Q: What does r2SCAN give for Ti13Ir8Sn3O4 (R-3m)?
A: The magnetic moment is 0.00 Bohr magnetons per atom.